Relaxed structures from a DFT study of interstitial O in amorphous Ga-Zn oxide (Ga:Zn = 1:1)

They can include metastable forms and reference structures, such as a clean host or a free molecule. Learned potentials proposed many of the starting structures, and made any amorphous part.

A periodic cell (Ga36O91Zn36, charge -2), relaxed in r2SCAN:
163
Lattice="12.6413 0 0 0 12.6413 0 0 0 12.6413" pbc="T T T"
O 11.167 1.313 0.044
O 7.984 12.069 0.179
O 11.154 4.896 0.283
O 5.636 9.865 0.365
Ga 10.577 2.987 0.493
Zn 8.861 7.849 0.509
O 3.903 2.64 0.566
Ga 4.192 10.944 0.918
O 8.782 5.694 1.046
Ga 11.538 9.317 1.121
Zn 7.668 1.089 1.222
O 6.276 4.456 1.164
O 2.46 7.661 1.219
Zn 12.206 0.422 1.355
O 11.079 11.191 1.373
Zn 2.634 1.235 1.46
O 8.904 2.75 1.552
Zn 6.28 8.276 1.634
Zn 7.248 10.898 1.576
O 1.301 12.396 1.607
O 10.756 7.678 1.658
Ga 5.223 3.07 1.773
Ga 10.831 5.869 1.927
O 8.048 9.106 1.861
O 11.555 3.01 2.08
Ga 7.948 4.367 2.05
O 5.501 11.706 2.144
O 0.342 9.362 2.428
O 1.618 2.658 2.518
O 3.26 10.336 2.505
O 6.519 1.973 2.598
Ga 1.49 10.855 2.554
O 12.588 5.687 2.69
Zn 3.493 8.326 2.739
O 8.467 12.166 2.786
Ga 0.328 3.878 2.925
Zn 10.111 2.125 3.043
Ga 10.245 11.701 2.985
O 3.62 1.037 3.215
O 9.828 4.912 3.238
Zn 0.737 7.442 3.177
O 5.347 7.907 3.205
O 11.318 0.549 3.275
O 4.396 3.647 3.414
Zn 9.015 8.914 3.532
Ga 4.703 12.309 3.65
O 7.199 4.831 3.695
Ga 2.808 2.644 3.942
O 10.449 10.19 3.928
O 2.479 7.343 4.085
Ga 7.088 1.78 4.304
O 1.003 11.299 4.344
Zn 7.633 11.428 4.399
Zn 12.224 9.958 4.522
O 8.934 1.829 4.554
O 12.117 3.316 4.634
O 1.98 4.29 4.609
Ga 5.662 4.339 4.594
Zn 8.445 5.946 4.638
O 9.64 7.454 4.561
O 7.394 9.596 4.558
Zn 12.525 1.352 4.676
O 6.229 0.153 4.811
Ga 10.646 4.415 4.782
Ga 6.173 8.295 4.819
Ga 2.983 5.827 4.93
O 0.011 8.177 5.094
O 1.886 1.507 5.271
O 3.882 11.666 5.294
Ga 2.096 12.259 5.447
O 4.716 5.592 5.515
O 6.394 2.922 5.564
O 11.564 5.746 5.701
O 8.968 11.777 5.748
O 7.178 6.954 5.769
Ga 11.001 7.591 5.769
Ga 9.669 0.818 5.947
Zn 0.554 4.676 6.032
O 9.289 4.405 6.09
O 11.47 0.764 6.197
O 5.052 8.446 6.25
Zn 1.418 7.992 6.518
Zn 5.322 12.633 6.498
O 2.043 6.064 6.573
Zn 4.093 9.994 6.585
O 10.85 9.476 6.719
Zn 7.843 3.2 6.915
Ga 9.284 10.471 6.976
Zn 5.489 6.678 7.084
O 2.314 9.641 7.133
O 1.567 12.413 7.205
Zn 2.591 1.814 7.341
O 9.986 6.982 7.342
Ga 8.224 7.482 7.258
O 8.781 1.556 7.362
Ga 10.464 5.171 7.448
O 3.551 3.529 7.465
O 7.981 9.268 7.563
O 12.062 4.21 7.683
Zn 12.376 1.044 7.822
O 4.428 0.999 7.862
Ga 2.97 5.165 7.938
O 5.322 11.068 7.867
O 0.217 7.68 8.053
Ga 11.75 9.09 8.311
Ga 1.713 10.931 8.297
O 7.126 6.572 8.417
O 6.714 3.612 8.453
O 4.233 6.335 8.533
O 9.324 11.502 8.495
O 1.128 2.086 8.554
Zn 4.951 2.87 8.69
Zn 6.463 9.684 8.729
Ga 9.261 0.643 8.905
O 9.437 4.58 8.909
O 0.112 10.493 9.007
Ga 0.553 3.717 9.071
Ga 4.508 12.236 9.104
Ga 7.616 5.013 9.212
O 10.956 1.41 9.255
O 1.753 5.081 9.319
Zn 1.029 6.958 9.626
O 2.882 11.549 9.638
O 10.605 8.884 9.698
Zn 10.452 3.231 9.857
O 5.329 8.554 10.033
Zn 9.355 10.308 10.087
O 8.118 1.073 10.219
Ga 4.139 7.142 10.18
O 4.178 2.62 10.487
O 7.405 10.207 10.495
O 12.218 3.654 10.617
O 5.38 12.633 10.614
O 2.462 7.64 10.766
Zn 12.283 10.689 10.925
O 10.576 11.643 10.92
Zn 11.652 0.692 10.951
O 7.433 4.785 11.045
O 12.317 6.659 10.996
Zn 7.204 12.212 11.059
Zn 7.652 2.676 11.217
Ga 10.99 7.965 11.257
O 0.67 12.34 11.294
O 9.477 6.896 11.365
O 4.351 5.792 11.528
Ga 6.322 9.031 11.505
Ga 2.384 11.861 11.47
O 9.51 3.394 11.593
Zn 3.274 3.878 11.587
Ga 4.789 1.425 11.801
Ga 12.632 5.036 11.785
Ga 9.166 5.226 11.904
O 12.559 9.156 12.127
O 1.713 4.741 12.332
Zn 6.135 5.657 12.295
Zn 1.815 8.748 12.351
O 10.027 9.29 12.384
O 2.858 10.337 12.351
O 6.453 1.861 12.466
O 6.788 7.523 12.514
O 3.625 0.101 12.621
Zn 2.755 6.32 12.628
Zn 9.733 11.328 12.6

A periodic cell (Ga36O91Zn36, charge -2), relaxed in HSE06:
163
Lattice="12.6413 0 0 0 12.6413 0 0 0 12.6413" pbc="T T T"
O 11.176 1.323 0.043
O 7.987 12.071 0.188
O 11.163 4.878 0.288
O 5.636 9.866 0.368
Ga 10.57 2.985 0.494
Zn 8.874 7.85 0.512
O 3.915 2.635 0.574
Ga 4.19 10.938 0.919
O 8.787 5.684 1.042
Ga 11.543 9.316 1.115
Zn 7.653 1.098 1.215
O 6.279 4.449 1.161
O 2.448 7.649 1.21
Zn 12.195 0.429 1.376
O 11.073 11.184 1.385
Zn 2.637 1.234 1.466
O 8.899 2.751 1.554
O 10.776 7.667 1.636
Zn 6.296 8.286 1.636
Zn 7.246 10.903 1.584
O 1.296 12.399 1.606
Ga 5.219 3.079 1.785
Ga 10.833 5.862 1.92
O 8.058 9.108 1.862
Ga 7.947 4.368 2.045
O 11.548 2.992 2.079
O 5.486 11.696 2.156
O 0.339 9.369 2.43
O 1.621 2.676 2.515
O 3.247 10.318 2.483
Ga 1.493 10.86 2.549
O 6.51 1.972 2.601
O 12.583 5.673 2.687
Zn 3.49 8.308 2.728
O 8.466 12.152 2.798
Ga 0.311 3.868 2.913
Zn 10.1 2.117 3.043
Ga 10.24 11.695 2.99
O 3.621 1.049 3.221
O 9.835 4.912 3.233
Zn 0.743 7.428 3.166
O 5.347 7.902 3.195
O 11.307 0.544 3.281
O 4.398 3.65 3.419
Zn 9.007 8.93 3.552
O 7.198 4.836 3.683
Ga 4.711 12.332 3.654
Ga 2.801 2.651 3.942
O 10.45 10.197 3.944
O 2.479 7.318 4.07
Ga 7.087 1.784 4.303
O 1.017 11.299 4.337
Zn 7.634 11.436 4.422
O 7.367 9.604 4.539
Zn 12.241 9.947 4.485
O 8.926 1.815 4.557
O 12.113 3.325 4.623
O 1.995 4.283 4.632
Ga 5.667 4.346 4.588
Zn 8.445 5.941 4.643
O 9.641 7.453 4.555
Zn 12.515 1.362 4.686
O 6.226 0.164 4.816
Ga 10.657 4.435 4.775
Ga 6.165 8.293 4.809
Ga 2.987 5.821 4.936
O 0.006 8.179 5.101
O 1.884 1.501 5.264
O 3.883 11.673 5.287
Ga 2.099 12.26 5.443
O 4.719 5.59 5.511
O 6.407 2.936 5.553
O 11.566 5.756 5.699
O 7.181 6.967 5.759
Ga 10.994 7.597 5.765
O 8.967 11.771 5.77
Ga 9.663 0.812 5.95
Zn 0.554 4.691 6.028
O 9.297 4.407 6.077
O 11.459 0.775 6.2
O 5.048 8.446 6.235
Zn 1.408 7.995 6.528
Zn 5.312 12.621 6.502
O 2.052 6.069 6.574
Zn 4.092 9.99 6.59
O 10.837 9.461 6.738
Zn 7.847 3.191 6.919
Ga 9.287 10.467 6.993
Zn 5.482 6.686 7.079
O 2.316 9.644 7.14
O 1.57 12.408 7.197
Zn 2.591 1.82 7.341
O 9.975 6.975 7.329
Ga 8.218 7.485 7.251
O 8.782 1.546 7.365
Ga 10.457 5.171 7.439
O 3.55 3.536 7.483
O 7.978 9.267 7.564
O 12.055 4.223 7.676
Zn 12.361 1.045 7.829
O 4.425 0.996 7.864
Ga 2.971 5.172 7.94
O 5.316 11.068 7.873
O 0.225 7.689 8.071
Ga 11.752 9.088 8.317
Ga 1.712 10.935 8.295
O 7.126 6.564 8.399
O 1.115 2.103 8.532
O 6.72 3.61 8.459
O 4.228 6.343 8.536
O 9.328 11.498 8.505
Zn 4.95 2.87 8.696
Zn 6.469 9.695 8.744
Ga 9.261 0.637 8.908
O 9.431 4.576 8.896
O 0.112 10.495 8.996
Ga 0.546 3.727 9.058
Ga 4.504 12.239 9.104
Ga 7.618 5.016 9.205
O 10.948 1.407 9.262
O 1.745 5.085 9.305
Zn 1.029 6.952 9.642
O 2.88 11.554 9.632
O 10.621 8.881 9.71
Zn 10.45 3.236 9.857
O 5.337 8.547 10.046
Zn 9.363 10.299 10.094
O 8.115 1.07 10.21
Ga 4.146 7.141 10.184
O 4.181 2.614 10.496
O 7.407 10.206 10.507
O 12.216 3.667 10.602
O 5.374 12.628 10.613
O 2.473 7.633 10.775
Zn 12.281 10.689 10.915
O 10.573 11.641 10.929
Zn 11.655 0.685 10.958
O 7.439 4.793 11.036
O 12.328 6.661 11.023
Zn 7.199 12.222 11.069
Zn 7.651 2.677 11.203
Ga 10.998 7.961 11.267
O 0.679 12.335 11.277
O 9.495 6.887 11.373
O 4.359 5.792 11.529
Ga 6.324 9.033 11.513
Ga 2.39 11.864 11.465
O 9.508 3.4 11.594
Zn 3.286 3.87 11.607
Ga 4.789 1.42 11.802
Ga 12.63 5.027 11.786
Ga 9.159 5.225 11.903
O 12.564 9.164 12.13
O 1.709 4.733 12.324
Zn 6.142 5.661 12.293
O 2.868 10.344 12.34
O 6.457 1.852 12.447
Zn 1.822 8.757 12.355
O 10.037 9.287 12.383
O 6.795 7.528 12.515
O 3.623 0.102 12.616
Zn 2.745 6.318 12.604
Zn 9.737 11.328 12.609
